Compound & Space group & Case & Theory & Remark & Result \\
\hline
AlN & P6$_{3}$mc, hexagonal & substitutional Ca solute on the Al site at the (0001) growth fault (I1), q = -1 & r²SCAN & - & Bader charge of Ca at the site nearest the fault plane 1.41 e; nearest-neighbor distance of Ca on the site nearest the fault plane 2.192 Å; QTAIM charge of Ca at a site remote from the fault 1.41 e; Ca nearest-neighbour distance far from the fault plane 2.19 Å \\
one Ca atom on free-standing graphene with a divacancy whose 4 rim atoms are replaced by O & - & where it lands & r2SCAN+rVV10 & - & Bader charge of Ca 1.57 e; Hirshfeld spin population of Ca, N↑ − N↓ 0.00 μB; total magnetic moment 0 μB; shortest Ca–O interatomic distance 2.14 Å; shortest Ca–C interatomic distance 2.35 Å \\
an extra Ca atom in amorphous Al2O3 & - & charge +2, mean over cells & r²SCAN & a learned potential made the glass & Bader charge on the calcium (Ca) atom before migration 1.60 e; net magnetic moment (spin) before the hop 0 μB; shortest interatomic distance to Ca in the initial state of migration 2.24 Å; strain energy of the glass in the initial state of migration 2.46 eV \\